Simulation summary

intermetallic BaSr₂Pd [Pnna] by r2SCAN => E_f -0.35 eV/atom
K₃LiU₂S₆ (potassium lithium uranium sulfide) [C2/m] by r2SCAN+rVV10 => first-neighbor distance r(U–S) 2.71 Å, first-neighbor distance r(Li–S) 2.82 Å, first-neighbor distance r(K–S) 3.11 Å
Zr2Rh5Pt [Pbam] by r2SCAN => E_f -0.83 eV/atom
HfGaAl [Imma] by r2SCAN => ε′(633 nm) 7.3, ε″(633 nm) 33
intermetallic La₆Pd₅Ag [Immm] by r2SCAN => E_f -0.68 eV/atom
Ag3Ge5P6 [I-43m] by HSE06 => calculated band gap 0.93 eV [lab value: band gap = 0.76 eV (single crystal, p-type)]
Tl₁₀Hg₃Cl₁₆ (thallium mercury chloride) [I4/m] by r2SCAN+rVV10 => pressure coefficient of the band gap dE_g/dP -167 meV/GPa, calculated change in band gap per unit volumetric strain 3.76 eV, calculated dE_g^dir/d ln V 3.76 eV, B 22.6 GPa
NH₄TlCl₄ [I4₁/a] by r2SCAN+rVV10 => electric field gradient Vzz at Tl 7.99 ×10²¹ V/m², electric field gradient asymmetry η at the thallium nucleus 0.00, electric field gradient Vzz at N 0.081 ×10²¹ V/m², electric field gradient asymmetry η at the nitrogen nucleus 0.00, absolute value of the nuclear quadrupole coupling constant of nitrogen 0.040 MHz, frequency of the uppermost N NQR line 0.030 MHz